Calculated properties

| formula | space group | system | functional | result |
|---|---|---|---|---|
| SbTe | No. 164 | Mn-on-Sb substitution (MnSb) (site 1 of 3), 1 in 18 | SevenNet-l3i5+D3(BJ) (machine-learned potential) | ΔE_sub 0.03 eV |
| Ba5Ca | No. 38 | neutral antisite Ba on the Ca sublattice (BaCa), 36-atom cell | r²SCAN | average outward movement of the atoms coordinating the defect site 0.069 Å; maximum host-atom displacement Δr_max 0.091 Å |
| Cl2H2MgO | No. 62 | - | N12-SX | calculated direct gap E_g,dir 7.059 eV |
| ordered PbS0.375Se0.125Te0.5 | No. 166 | neutral vacant Te site (VTe) (site 1 of 2), 32-atom cell | r2SCAN50 | calculated largest spacing between adjacent energy levels near the Fermi level 1.641 eV; calculated electronic gap between occupied and empty levels 1.641 eV |